Formula; Symmetry; System; Functional; Remark; Pair binding energy (positive when binding is favorable) [eV]
Ru; P63/mmc; Mo-H pair (Mo on Ru's site and interstitial H), 96-site supercell, 3.57 Å apart, sharing 2 host neighbours, H beside 6 Ru; RPBE on rescaled r²SCAN geometries; not checked against measurements; 0.016